DFT results

Task: estimate the r2SCAN result for Au2CuIn in Fm-3m, No. 225.
Answer: crystal density 13.98 g/cm³, mean NN distance 2.805 Å, lattice parameter a 6.478 Å and shortest interatomic distance involving Au 2.805 Å

Task: estimate the PET-OMat-S+D3(BJ) (machine-learned potential) result for Ag2SiSeTe2 in Cmc21.
Answer: heat of formation -0.05 eV/atom

Task: estimate the PBEsol result for KPH in P1, No. 1 (-1.5% uniaxial strain along [100]) (remark: doubtful).
Answer: directional harmonic mean hole mass ⟨1/m_h*⟩⁻¹ 1.578 m_e

Q: What does PET-OMAD-S (machine-learned potential) give for V3Ni in Pm-3n, No. 223?
A: The average volume per atom is 12.2 Å3/atom.

Task: estimate the r2SCAN+D3(BJ) result for Se2S in P21, No. 4 (at 8 GPa).
Answer: lattice parameter a 3.515 Å, lattice parameter b 7.623 Å, unit cell dimension c 4.533 Å, crystal density 5.194 g/cm³, mean NN distance 2.307 Å and smallest first-neighbour distance of selenium 2.214 Å

Task: estimate the r2SCAN result for YPdGeSi in Cmcm (+0.5% biaxial strain in the (010) plane).
Answer: lattice parameter a 4.117 Å, lattice parameter b 17.22 Å, unit cell dimension c 4.227 Å, crystal density 6.563 g/cm³, mean NN distance 2.613 Å and smallest first-neighbour distance of silicon 2.413 Å

Task: estimate the HSE06 result for ScTiSnN in P-3m1, No. 164.
Answer: calculated band gap E_g 0.00 eV

Q: What does HISS give for Sr2AlNbO6 in Fm-3m (+2.25% biaxial strain in the (111) plane, other dimensions held)?
A: The calculated band gap E_g is 5.24 eV.